Calculated properties

Within PBEsol, Ti3Sb (space group Pm-3m) is found to have an enthalpy of formation of -0.4 eV atom⁻¹. hexagonal NbCo$_{5}$ (space group P-62m, No. 189) was studied in HSE06 (remark: doubtful: the cell isn't fully relaxed), where its frequency of the lowest Γ-point optical mode (negative values denote imaginary frequencies) equals -498.0 cm^-1. cubic SrYGa$_{4}$ (space group F-43m, No. 216) was studied in PBEsol, where its D(E) averaged from about 0.4 eV below to about 0.4 eV above E$_{F}$ equals 0.486 states/eV per atom and its max. Γ phonon freq. (computed cell) equals 220.9 cm^-1. orthorhombic LuScO$_{2}$BrCl (space group Pmm2, No. 25) was studied in HSE06+D3, where its calculated lowest direct bandgap equals 5.141 eV. orthorhombic ZrTa$_{3}$Si$_{2}$ (space group Fmm2, No. 42) was studied in PET-OMat-S (machine-learned potential), where its modulus of rigidity (Hill average) equals 106.1 GPa, its isotropic Young's modulus in the Voigt–Reuss–Hill (VRH) scheme equals 266.5 GPa, its Hill-averaged Poisson ratio equals 0.256, its v$_{L}$ (polycrystal) equals 5.352 km s⁻¹, its polycrystalline shear wave velocity equals 3.064 km s⁻¹ and its Debye temperature (elastic) equals 394.8 K. Within rSCAN, trigonal Cu$_{2}$Al$_{3}$ (space group P-3m1, No. 164) is found to have an average volume per atom of 14 Å^3/atom. hexagonal Hf$_{4}$InPC$_{2}$ (space group P-6m2, No. 187) was studied in AM05, where its D(E) averaged from about 0.2 eV below to about 0.2 eV above E$_{F}$ equals 0.388 states/eV per atom. Within HSE06, FePt2Ni (space group P4/mmm) is found to have an enthalpy of formation of -0.5 eV atom⁻¹. Within SCAN, tetragonal MoPt$_{2}$ (space group I4/mmm, No. 139) is found to have an average v$_{F}$ of 2.647 10⁵ m/s. zinc-blende AlP (space group F-43m) (+3% shear strain between [110] and [001]) was studied in TM, where its strain energy per atom equals 3.507 meV/atom and its τ equals 1.852 GPa. hexagonal MgLi$_{5}$ (space group P-62m, No. 189) (constrained to the MgSn$_{5}$ lattice) was studied in PBEsol, where its D(E) averaged from about 0.2 eV below to about 0.2 eV above E$_{F}$ equals 0.517 states/eV per atom. Within LDA, WGeSi (space group I4mm) is found to have an average volume per atom of 14 Å^3/atom. trigonal SrLaCu$_{2}$Sb$_{2}$ (space group P-3m1, No. 164) was studied in PBEsol, where its enthalpy of formation equals -0.8 eV atom⁻¹. Within r2SCAN, tetragonal Zr$_{2}$Co (space group I4/mcm, No. 140) is found to have a frequency of the lowest Γ-point optical mode (negative values denote imaginary frequencies) of 86.06 cm^-1. orthorhombic MnNiO$_{2}$ (space group Cmmm, No. 65) (pressurized to 8 GPa) was studied in rigid-ion Morse (force field), where its frequency of the lowest Γ-point optical mode (negative values denote imaginary frequencies) equals 152.4 cm^-1. In4Al2AsP5 (space group P3m1) was studied in PET-MAD-S 1.6 (machine-learned potential), where its average volume per atom equals 24 Å^3/atom.